Calculations on the (010) surface of LiTlZnSe2 in C2/m (8.3 Å film) with DFT (r2SCAN) yield a valence band maximum below the vacuum level of 5.2 eV.

Calculations on a P dopant on a C site in rhombohedral Sc₈C₃Se₃O in R3̄m, No. 166 (substitution level 1/6) with r2SCAN+SOC (remark: doubtful: it includes the strain energy of another functional's geometry) yield a ΔE_sub of -0.8 eV.

With DFT (PBEsol), we obtain for a film, in (001) orientation, of Y₂Sb (approximately 8 Å thick) a cell length a of 4.414 angstrom, a mean nearest-neighbor separation of 3.134 angstrom and a thickness t measured between outermost atomic centres of 5.507 angstrom.

With DFT (r2SCAN), we obtain for an Au dopant on a Cu site in rhombohedral CuRh₃Y₂ in R3̄m, No. 166 (25% Au substitution) a cell length a of 5.403 angstrom, a lattice parameter c of 12.44 angstrom, an average distance from the dopant site to its 6 nearest neighbors of 2.670 angstrom and a change in average atomic volume of 1.572 %.